Computed values

| Crystal | Symmetry | Case | Theory | Remark | Result |
|---|---|---|---|---|---|
| orthorhombic YNiO3 perovskite | - | Cr on the Y site, 1 in 8 | r²SCAN+rVV10 | - | total magnetic moment per cell 11 μB; max. atomic spin moment m_s 2.482 μB |
| MnC4N6 | P42/mnm | B substituting for C, 6.25% B | vdW-DF2 | not the ground state | total magnetic moment per cell 19 μB; max. atomic spin moment m_s 4.432 μB |
| Zr2Sn2S3Se5 | P3m1 | neutral Se vacancy (site 5 of 5), 36-atom cell | rVV10 | doubtful: the moment doesn't fit the electron count, so bands are partly filled on this k-mesh | total magnetic moment per cell 0.922 μB; max. atomic spin moment m_s 0.157 μB |
| Ag3CuCo2Sn2 | R-3m | Pt substituting for Cu, 1 in 4 | HSEsol | doubtful | total magnetic moment per cell 15.45 μB |
| Ba3VO5 | I4/mcm | neutral Ba self-interstitial, 36-atom cell | PBE0 | - | total magnetic moment per cell 6 μB; max. atomic spin moment m_s 1.731 μB |
| BiS2 | C2/m | I on the S site (site 4 of 4), 1 in 24 | TASK | - | total magnetic moment per cell 1.004 μB; max. atomic spin moment m_s 0.402 μB |
| Ti2VO5 | C2/c | neutral O vacancy (next to 2 Ti and 1 V), 32-atom cell | r²SCAN+D3(BJ) | - | total magnetic moment per cell 12 μB; max. atomic spin moment m_s 2.025 μB |
| LiNbO2 | P63/mmc | Mn on the Li site, 25% Mn | r²SCANh | - | total magnetic moment per cell 4 μB; max. atomic spin moment m_s 3.727 μB |